First-principles data

The (010) surface of Y2Rh2Zn (C2/c) (10.6 Å film) was studied in WC, where its density of states within about 0.2 eV of the Fermi level equals 0.589 states/eV per atom.
ordered W0.875Mo0.125 (Im-3m, No. 229) was studied in DFT-PBEsol, where its density of states within about 0.4 eV of the Fermi level equals 0.496 states/eV per atom.
Neutral interstitial oxygen in YPd9In2 (P4/mmm, No. 123) (supercell size: 24 atoms) was studied in DFT (r2SCAN), where its density of states within about 0.4 eV of the Fermi level equals 0.594 states/eV per atom.
The (100) surface of BaZnBiSb (I4/mmm) (11.3 Å film) was studied in DFT (r2SCAN), where its surface energy equals 0.56 J/m2.
Within DFT (LDA), the (001) surface of ZrP2O7 (Pnnm, No. 58) (slab thickness = 5.4 Å) is found to have an ionization energy of 8.80 eV.
LaCoRhPt3 (Imma, No. 74) was studied in DFT (r2SCAN) (remark: not the ground state), where its bulk modulus equals 167 GPa.
Within DFT (LDA), manganese-site vanadium in MnAl12 (Im-3, No. 204) (sublattice concentration 1/4) is found to have a density of states within about 0.4 eV of the Fermi level of 0.350 states/eV per atom.
The (110) surface of MnPdAl2 (P4/mmm, No. 123) (slab thickness = 8.0 Å) was studied in DFT-PBEsol, where its work function equals 4.81 eV.
Within DFT (LDA), the neutral titanium vacancy (site 1 of 2) in CaTi4O8 (R-3m, No. 166) (supercell size: 26 atoms) is found to have a density of states within about 0.4 eV of the Fermi level of 0.561 states/eV per atom.
Within HSEsol, titanium-site cobalt in TiIrSi (Pnma, No. 62) (sublattice concentration 1/8) (remark: doubtful: the cells may be in different spin or electronic states, so their differences needn't come from the stated change) is found to have a density of states within about 0.4 eV of the Fermi level of 0.319 states/eV per atom.
The (11-20) surface of MgZnGa (P-6m2, No. 187) (slab thickness = 6.5 Å) was studied in DFT-PBEsol, where its work function equals 4.21 eV.
The (10-10) surface of VMoSi (P-62m, No. 189) (slab thickness = 23.0 Å) was studied in DFT (r2SCAN), where its surface energy equals 2.61 J/m2.
Within WC, MnFe2Ni3 (P4/mmm, No. 123) (remark: doubtful: it includes the strain energy of another functional's geometry) is found to have an energy of formation of -0.03 eV/atom.
Indium-site germanium in Sc2InN3 (P2/m, No. 10) (sublattice concentration 1/4) was studied in hybrid DFT (HSE06) (remark: doubtful: it includes the strain energy of another functional's geometry), where its substitution energy equals 1.39 eV.
Neutral niobium on the lanthanum site in Ba2LaNbO6 (P21/c, No. 14) (supercell size: 40 atoms) was studied in hybrid DFT (HSE06) (remark: doubtful: the moment doesn't fit the electron count, so bands are partly filled on this k-mesh), where its calculated widest gap near the Fermi level equals 2.592 eV, its calculated gap between filled and empty levels equals 0.000 eV, its net spin moment of the cell equals 1.5 μB and its largest spin moment on one atom equals 0.826 μB.
Within hybrid DFT (HSE06), the (100) surface of CaMgPt2Al (I-4m2, No. 119) (slab thickness = 6.1 Å) is found to have a calculated band gap of 0.00 eV.
Selenium-site silicon in stannite Cu2CdSnSe4 (sublattice concentration 1/16) was studied in DFT (r2SCAN), where its lattice constant a equals 5.825 Å, its lattice constant c equals 11.52 Å, its mean distance from the doped site to its 4 nearest neighbours equals 2.432 Å and its change in volume per atom equals -0.507 %.
The (101) surface of La3Zn2 (I4/mmm) (11.0 Å film) was studied in DFT (r2SCAN), where its mean distance to the nearest neighbour equals 3.134 Å, its distance between the film's outermost nuclei equals 10.16 Å and its shortest distance between two atoms equals 3.018 Å.
The neutral gallium vacancy (site 1 of 3) in Y2RuNi3Ga4 (P-4m2, No. 115) (pure-element reservoirs, 30-atom supercell) was studied in hybrid DFT (HSE06) (remark: doubtful: it includes the strain energy of another functional's geometry), where its defect formation energy equals 1.82 eV.
BeHg3S4 (P1, No. 1) was studied in DFT (r2SCAN), where its lattice constant a equals 3.937 Å, its lattice constant b equals 6.950 Å and its lattice constant c equals 6.956 Å.
Cu6GaGe (Pmm2) was studied in PET-OMAD-S (machine-learned potential), where its volume equals 12.1 Å³/atom.
Within DFT (r2SCAN), Au4Li2Pd (Immm, No. 71) is found to have an energy of formation of -0.38 eV/atom.
The (110) surface of ZrW4Mo5 (P4/mmm, No. 123) (slab thickness = 6.7 Å) was studied in DFT (r2SCAN), where its surface energy equals 3.07 J/m2.
The (100) surface of Nb2CoSi2 (C2/m, No. 12) (slab thickness = 8.4 Å) was studied in hybrid DFT (HSE06), where its calculated band gap equals 0.00 eV.